Simulation summary

formula & case & theory & remark & result \\
\hline
α-cristobalite SiO$_2$(101) surface with a single-silanol density of 4.9 nm⁻² & reaction O-Mn(C5H5)* + NH3 → O-Mn(NH2)* + CpH (co-reactant's ligand exchange; following O-H* + MnCp2 → O-Mn(C5H5)* + CpH; the grafted Mn is bonded to one O and one OH of the surface), in-plane supercell area 1.63 nm² & transition-state theory on rev-vdW-DF2//r²SCAN+rVV10 & r2SCAN+rVV10 missed its lab check on barriers; the products lie above the transition state; the reference surface isn't in its lowest form & log10 of the rate of crossing the barrier in s⁻¹ (from the gas at 1 Torr, per free site, 200 °C) -1.0; log10 of the rate of crossing the barrier in s⁻¹ (from the gas at 1 Torr, per free site, 300 °C) -0.5; log10 of the rate of crossing the barrier in s⁻¹ (from the gas at 1 Torr, per free site, 400 °C) -0.1; log10 of the rate constant of crossing the barrier in s⁻¹ (from the adsorbed state, 100 °C) -2.2; log10 of the rate constant of crossing the barrier in s⁻¹ (from the adsorbed state, 200 °C) 0.8; log10 of the rate constant of crossing the barrier in s⁻¹ (from the adsorbed state, 300 °C) 2.8 \\
fluorinated α-Al$_2$O$_3$ (0001) surface with an F coverage of 10.2 nm⁻² & ligand transfer F* + SiCl(CH3)3 → Cl* + SiF(CH3)3, which hands Cl to a top Al atom (originally bonded to 2 O and 2 F), 1.37 nm² slab cell & transition-state theory on HSE06-D3(BJ)//r²SCAN+rVV10 & r2SCAN+rVV10 missed its lab check on barriers; the products lie above the transition state; the starting site has a lower form & log10 of the rate of crossing the barrier in s⁻¹ (from the gas at 1 Torr, per free site, 150 °C) 3.8; log10 of the rate of crossing the barrier in s⁻¹ (from the gas at 1 Torr, per free site, 250 °C) 3.1; log10 of the rate of crossing the barrier in s⁻¹ (from the gas at 1 Torr, per free site, 350 °C) 2.7; log10 of the rate constant of crossing the barrier in s⁻¹ (from the adsorbed state, 150 °C) 6.2; log10 of the rate constant of crossing the barrier in s⁻¹ (from the adsorbed state, 250 °C) 7.3; log10 of the rate constant of crossing the barrier in s⁻¹ (from the adsorbed state, 350 °C) 8.1 \\
bare Ge(111), with adatoms and rest atoms (2×2) & etch step SF4(g) → F (on 1 Ge) + SF3 (on 1 Ge) (SF4 breaking its S-F bond), A$_{cell}$ = 1.66 nm² & transition-state theory on RPBE//r²SCAN+rVV10 & not checked against measurements & log10 of the rate of crossing the barrier in s⁻¹ (from the gas at 1 Torr, per free site, 25 °C) -3.0; log10 of the rate of crossing the barrier in s⁻¹ (from the gas at 1 Torr, per free site, 250 °C) -1.2; log10 of the rate of crossing the barrier in s⁻¹ (from the gas at 1 Torr, per free site, 600 °C) 0.0 \\
GaN(10-10), with one NH2 on each top Ga and one H on each top N & reaction NH2* + H2O2 → OOH* + NH3 (surface group's replacement), 0.99 nm² cell & transition-state theory on RPBE//r²SCAN+rVV10 & not checked against measurements & log10 of the rate of crossing the barrier in s⁻¹ (from the gas at 1 Torr, per free site, 100 °C) -10.9; log10 of the rate of crossing the barrier in s⁻¹ (from the gas at 1 Torr, per free site, 200 °C) -8.5; log10 of the rate of crossing the barrier in s⁻¹ (from the gas at 1 Torr, per free site, 300 °C) -7.0; log10 of the rate of crossing the barrier in s⁻¹ (from the gas at 1 Torr, per free site, 400 °C) -5.8; log10 of the rate constant of crossing the barrier in s⁻¹ (from the adsorbed state, 100 °C) -1.8; log10 of the rate constant of crossing the barrier in s⁻¹ (from the adsorbed state, 200 °C) 1.2 \\